inverse spinel magnesium orthostannate (Imma, #74), self-trapped hole polaron by DFT (r2SCAN) -> polaron binding energy 0.81 eV, level position above the VBM 2.04 eV, distortion energy E_dist 1.23 eV
Ba₂In₅P₅ (Pnma, #62), self-trapped electron polaron by r²SCAN+rVV10 (remark: no self-trapped carrier was found) -> polaron binding energy 0.00 eV